First-principles data

crystal & symmetry & method & remark & result \\
\hline
Ti3Te & No. 223 & OFR2 & - & density of states within about 0.2 eV of the Fermi energy 1.484 states/eV per atom \\
Pd7Sn & No. 225 & rev-vdW-DF2 & - & density of states within about 0.2 eV of the Fermi energy 1.239 states/eV per atom \\
Os3As2 & No. 164 & LDA & - & density of states within about 0.2 eV of the Fermi energy 0.700 states/eV per atom \\
Pt2AuCu5 & No. 139 & SOGGA & - & density of states within about 0.2 eV of the Fermi energy 0.377 states/eV per atom \\
Mo2Co & No. 140 & rVV10 & - & density of states within about 0.2 eV of the Fermi energy 1.144 states/eV per atom \\
Y3IrCu2Al3 & No. 189 & SCAN & - & density of states within about 0.2 eV of the Fermi energy 0.794 states/eV per atom \\
BaGa3Al4 & No. 123 & r2SCAN+D4 & - & density of states within about 0.2 eV of the Fermi energy 0.205 states/eV per atom \\
Mo2AlRh & Cmmm & LDA & doubtful & density of states within about 0.2 eV of the Fermi energy 0.662 states/eV per atom; mean Fermi speed 4.592 10⁵ m/s \\